## HfZrCN (R3m, rhombohedral)
revTPSS results
density of states within about 0.2 eV of the Fermi level: 0.235 states/eV per atom
mean Fermi velocity: 8.701 10⁵ m/s

## TiAl (P$\bar{6}$m2, hexagonal), +2% biaxial strain parallel to (0001)
DFT-PBEsol results
remark: without LO-TO splitting
highest zone-center phonon: 345 cm-1

## WMo4C5 (Amm2), -1.6% biaxial strain in the (001) plane
DFT-PBEsol results
volume: 10 Å³/atom

## TiAs (Fm$\bar{3}$m, cubic)
DFT-PBEsol results
density of states within about 0.2 eV of the Fermi level: 0.751 states/eV per atom
mean Fermi velocity: 4.471 10⁵ m/s
shear modulus (Hill average): 67.60 GPa
Young's modulus (Hill average): 172.4 GPa
elastic constant C11: 307.9 GPa
elastic constant C12: 37.78 GPa

## CaHfNi4Si4 (C2/m), +2% uniaxial strain along [100]
DFT-PBE results
density of states within about 0.2 eV of the Fermi level: 0.650 states/eV per atom

## BaCu$_{2}$PAs (P4mm, tetragonal)
PET-OMAD-S (machine-learned potential) results
lowest optical phonon at the zone centre (negative if imaginary): 28.48 cm⁻¹

## ZrTiGe2 (R-3m), +0.8% uniaxial strain along [0001]
DFT (LDA) results
remark: doubtful
mean Fermi velocity: 3.654 10⁵ m/s

## TiSnS$_{4}$ (P$\bar{3}$m1, trigonal), +2.4% biaxial strain parallel to (0001)
PBE+D3(BJ) results
remark: without LO-TO splitting
highest zone-center phonon: 355 cm-1

## L12 Ni$_{3}$Fe
DFT-PBEsol results
bulk modulus: 226 GPa

## Nb$_{2}$Cd$_{3}$As$_{4}$ (P$\bar{4}$3m, cubic)
MS2 results
theoretical band gap: 0.0 eV

## RbPbI$_{2}$Br (P4/mmm, tetragonal), at 4 GPa
PET-OMAD-S (machine-learned potential) results
lowest optical phonon at the zone centre (negative if imaginary): -34.73 cm⁻¹

## Y$_{4}$S$_{5}$O (Cm, monoclinic), same cell size and shape as La$_{4}$S$_{5}$O
DFT-PBEsol results
theoretical band gap: 2.0 eV

## Ti$_{3}$Nb$_{2}$VN$_{6}$ (Amm2, orthorhombic)
PET-OMat-S (machine-learned potential) results
lowest optical phonon at the zone centre (negative if imaginary): 150.5 cm⁻¹

## GeSi$_{2}$ (P$\bar{3}$m1, trigonal), -3.6% (0001) biaxial strain, out-of-plane dimension fixed
DFT-HSE06 results
theoretical smallest direct gap: 1.985 eV

## NbWS$_{2}$Se$_{2}$ (P3m1, trigonal)
PBE+D3(BJ) results
volume: 19 Å³/atom

## Mn$_{2}$PtNi$_{5}$ (Pmmm, orthorhombic), uniaxially strained by -1% along [100]
DFT-PBE results
density of states within about 0.2 eV of the Fermi level: 1.025 states/eV per atom
spin polarisation near the Fermi level: 11.23 %
largest spin moment on one atom: 3.214 μB

## CdSiAsBr (P3m1, trigonal), same cell size and shape as CdSiAsCl
rev-vdW-DF2 results
mean distance to the nearest neighbour: 2.544 Å
mean distance from the Br site to its 3 nearest neighbours: 2.643 Å

## ordered AlSe$_{0.5}$S$_{0.5}$ (P$\bar{6}$m2, hexagonal)
PBE+D3(BJ) results
theoretical smallest direct gap: 2.340 eV

## Zr$_{10}$CrSb$_{5}$ (I422, tetragonal), uniaxially strained by +2% along [110]
DFT-PBEsol results
theoretical band gap: 0.0 eV

## Ta$_{2}$O$_{5}$ (Pmmn, orthorhombic), -1.5% biaxial strain parallel to (100)
rev-vdW-DF2 results
hole mass (harmonic mean over directions): 2.058 m_e

## MgBeCl$_{4}$, atomically thin sheet
DFT-PBEsol results
ionization potential: 8.0 eV

## Mo2S3Se (P21/m), +2.4% biaxial strain in the (001) plane
r²SCAN+D3(BJ) results
longest distance from Se to its first shell of neighbours: 2.540 Å
strain normal to the (001) plane: -0.939 %

## GaAl2P2As (Cm), +3% biaxial strain in the (001) plane
DFT-r2SCAN results
theoretical smallest direct gap: 1.502 eV

## 6H-ZnS (P6$_{3}$mc, hexagonal), uniaxially strained by -4.5% along [0001]
DFT-PBE results
lattice constant a: 3.891 Å
lattice constant c: 18.03 Å
density: 4.107 g/cm³
mean distance to the nearest neighbour: 2.319 Å
shortest distance from S to its first shell of neighbours: 2.318 Å
longest distance from S to its first shell of neighbours: 2.350 Å
experiment: unstrained ZnS (6H, P63mc): a = 3.821, c = 18.73 Å, density = 4.099 g/cm³

## ordered Mg$_{0.8}$Zn$_{0.2}$O (R$\bar{3}$m, rhombohedral)
DFT-PBE results
formation energy: -2.4 eV/atom

## Ag3Zn3CdSn (Pmm2)
DFT-PBEsol results
formation energy: 0.0 eV/atom

## HfV$_{4}$C$_{3}$ (P6$_{3}$/mmc, hexagonal), at 7.5 GPa
GFN1-xTB (tight binding) results
remark: doubtful: it relaxed to a cell whose proportions differ from the given one's by over 8%
volume: 10 Å³/atom

## MoSeTe (P$\bar{6}$m2, hexagonal)
rev-vdW-DF2 results
remark: doubtful
hole mass (harmonic mean over directions): 0.916 m_e

## InBi$_{5}$ (P$\bar{6}$2m, hexagonal)
MACE-MPA-0 (machine-learned potential) results
formation energy: 0.1 eV/atom

## ordered PtSi$_{0.25}$Ge$_{0.75}$ (Pm, monoclinic), +1% biaxial strain parallel to (001)
PET-MAD-S 1.6 (machine-learned potential) results
volume: 16 Å³/atom

## ScAlN2 (R-3m)
DFT-PBEsol results
lowest optical phonon at the zone centre (negative if imaginary): 217.3 cm⁻¹
mean electronic relative permittivity: 8.112

## ordered Ba$_{0.5}$Sr$_{0.5}$HfO$_{3}$ (P4/mmm, tetragonal), +2% uniaxial deformation along [001], cell otherwise fixed
DFT-PBEsol results
electron effective mass: 0.48 m_e